1. CaRhCoSnSi in Imm2: SevenNet-0 (machine-learned potential) V/N 18.7 Å^3/atom
2. GaAl₅P₅As in P3m1: PET-OMAD-S (machine-learned potential) V/N 20.8 Å^3/atom
3. C₄H₉PO₄Se in Pc: PET-OMat-S+D3(BJ) (machine-learned potential) V/N 11.1 Å^3/atom
4. PbH₃BCl₅NSi in P2₁/m: LDA V/N 19.3 Å^3/atom
5. Mn₃Ge in I4/mmm: PBEsol V/N 11.8 Å^3/atom
6. CeGa in Cmcm: PET-OMat-S (machine-learned potential) V/N 25.6 Å^3/atom
7. GePbMg₂O₄ in Pmm2: rev-vdW-DF2 V/N 16.9 Å^3/atom
8. Co4Ga in I4/m, -1.2% biaxial strain in the (001) plane: LDA V/N 10.3 Å^3/atom